{"formula": "intermetallic AuCu3In(001) surface", "sg": "Imma", "case": "film 19.1 angstroms in thickness", "xc": "DFT (r2SCAN)", "surface formation energy [J/m^2]": 1.24}
{"formula": "ordered Sn0.5Ge0.2Si0.3", "sg": "Imm2", "case": "neutral missing Ge atom (v_Ge) (site 1 of 2), 30-atom simulation cell", "xc": "hybrid DFT (HSE06)", "N(E) within ~0.4 eV of EF [states/eV per atom]": 0.147}
{"formula": "SnMoTe4", "sg": "P-6m2", "case": "neutral Sn interstitial, 24-atom cell", "xc": "vdW-DF3-opt2", "N(E) within ~0.4 eV of EF [states/eV per atom]": 0.382}
{"formula": "WCo5Al4", "sg": "P4/mmm", "xc": "hybrid DFT (HSE06)", "remark": "doubtful: it includes the strain energy of another functional's geometry", "formation enthalpy [eV per atom]": -0.27}
{"formula": "MnAlSi", "sg": "I4mm", "case": "(110) surface, 4.2 Å film", "xc": "PET-OMat-S (machine-learned potential)", "surface formation energy [J/m^2]": 1.55}
{"formula": "AgCuCdSnSe4", "sg": "I-4", "case": "S substituting for Se, 1 in 20", "xc": "PBE0", "theoretical maximum gap around the Fermi energy [eV]": 1.383, "theoretical highest occupied to lowest unoccupied eigenvalue gap [eV]": 1.383}
{"formula": "titanium antimonide (Ti11Sb5)", "sg": "C2", "case": "substitutional Bi on the Sb site (Bi_Sb) (site 1 of 2), sublattice concentration 1/10", "xc": "rev-vdW-DF2", "N(E) within ~0.4 eV of EF [states/eV per atom]": 1.075}
{"formula": "strontium tin fluoride (SrSnF6)", "sg": "Fm-3m", "case": "(001) face, film 4.4 angstroms in thickness", "xc": "PBEsol+D3(BJ)", "surface formation energy [J/m^2]": 0.39}